We ran HSE06 ΔSCF on r²SCAN+rVV10 geometries on a Cl atom (bonded to In; one of 2 alike) of intact adsorbed InCl3 on amorphous SiO<sub>2</sub> with 4.1 OH groups/nm² (coverage 0.69 per nm²) (remark: its lab check passed, but had no case like this; one small patch, and a learned potential made the glass; the surface is metastable, as it has a lower form) and found that its core-level Cl 2p3/2 binding energy (from the vacuum level of the adsorbate-free surface, calibrated to one measured line) is 204.67 eV. We ran PBEsol ΔSCF on r²SCAN+rVV10 geometries on a Cl atom (in C3H7Cl2Si; bonded to Si; accepting an H bond from O; one of 2 alike) of the adsorbed product of the step O-H* + Si(nPr)Cl3 → O-Si(nPr)Cl2* + HCl on surface-hydroxylated (0001) α-Al<sub>2</sub>O<sub>3</sub> (areal density of bridging OH = 15.3 nm⁻²) (coverage 0.73 per nm²) (remark: its lab check passed, but had no case like this; the product may have lower forms) and found that its core-level Cl 2p3/2 binding energy (from the vacuum level of the adsorbate-free surface, calibrated to one measured line) is 203.92 eV. When a Cl atom (in Cl3Hf; bonded to Hf, and to Hf of the surface; one of 2 alike) of reacted HfCl4 (split into Cl3Hf (on Hf and O) and Cl (on Hf)) on hydroxylated m-HfO<sub>2</sub>(-111) with terminal and bridging OH coverages of 2.3 and 2.3 nm⁻² (coverage 0.76 per nm²) is calculated with PBEsol ΔSCF on r²SCAN+rVV10 geometries (remark: its lab check passed, but had no case like this; other products may be lower), the core-level Cl 2p3/2 binding energy (from the vacuum level of the adsorbate-free surface, calibrated to one measured line) is 203.84 eV. We ran PBEsol ΔSCF on r²SCAN+rVV10 geometries on a Cl atom (in Cl4Mo; bonded to Mo; one of 4 alike) of the adsorbed product of the step N-H* + MoCl5 → N-MoCl4* + HCl on β-Si<sub>3</sub>N<sub>4</sub>(0001) (6.0 NH<sub>2</sub>/nm², 6.0 NH/nm²) (coverage 0.67 per nm²) (remark: its lab check passed, but had no case like this; the product may have lower forms) and found that its core-level Cl 2p3/2 binding energy (from the vacuum level of the adsorbate-free surface, calibrated to one measured line) is 201.81 eV. When a Cl atom (bonded to 3 Cu of the surface; one of 3 alike) of reacted SnCl4 (split into Cl2Sn (on Cu) and 2 × Cl (on Cu)) on adsorbate-free Cu(111) (coverage 1.14 per nm²) is calculated with r²SCAN ΔSCF on r²SCAN+rVV10 geometries (remark: its lab check passed, but had no case like this; other products may be lower), the core-level Cl 2p3/2 binding energy (from the Fermi level, calibrated to one measured line) is 198.30 eV. When a Cl atom (in Cl3Si; bonded to Si; one of 2 alike) of reacted Si2Cl6 (split into Cl2Si (on Ir and O), Cl3OSi (with O from the slab, on Ir) and Cl (on Ir)) on Ir(111)-(2×2)-O (θ = 1/4, fcc sites) (coverage 0.98 per nm²) is calculated with PBEsol ΔSCF on r²SCAN+rVV10 geometries (remark: its lab check passed, but had no case like this; other products may be lower; a charge-transfer final state, so the main line may lie higher), the core-level Cl 2p3/2 binding energy (from the Fermi level, calibrated to one measured line) is 199.96 eV. We ran PBEsol ΔSCF on r²SCAN+rVV10 geometries on a Cl atom (bonded to Ti, and to Si of the surface; one of 2 alike) of intact adsorbed TiCl4 on clean (010)-oriented NiSi surface (Pnma convention, b shorter than a and c) (coverage 0.89 per nm²) (remark: its lab check passed, but had no case like this; the thin slab distorts; the surface is metastable, as it has a lower form; may be in another magnetic state; at best metastable, as a reacted form is lower) and found that its core-level Cl 2p3/2 binding energy (from the Fermi level, calibrated to one measured line) is 199.29 eV. When a Cl atom (in C3H7Cl2Si; bonded to Si, and to Ru of the surface; one of 2 alike) of reacted Si(nPr)Cl3 (split into C3H7Cl2Si (on Ru) and Cl (on Ru)) on adsorbate-free Ru(0001) (coverage 0.99 per nm²) is calculated with PBEsol ΔSCF on r²SCAN+rVV10 geometries (remark: its lab check passed, but had no case like this; other products may be lower), the core-level Cl 2p3/2 binding energy (from the Fermi level, calibrated to one measured line) is 199.13 eV. We ran r²SCAN ΔSCF on r²SCAN+rVV10 geometries on a Cl atom (in Cl2MoO; bonded to Mo; Cl-Mo 2.32 Å) of reacted MoOCl4 (split into Cl2MoO (on Si) and 2 × Cl (on Si)) on bare Si(100) slab with p(2×2) dimer buckling (coverage 0.85 per nm²) (remark: its lab check passed, but had no case like this; other products may be lower; less sure, as electrons probably drifted into a level that the hole pulls down) and found that its core-level Cl 2p3/2 binding energy (from the vacuum level of the adsorbate-free surface, calibrated to one measured line) is 204.27 eV.